Simulation summary

PET-MAD-S 1.6 (machine-learned potential) predicts that zinc germanium dinitride (R3m) has a lowest optical phonon at the zone centre (negative if imaginary) of 133.0 cm⁻¹.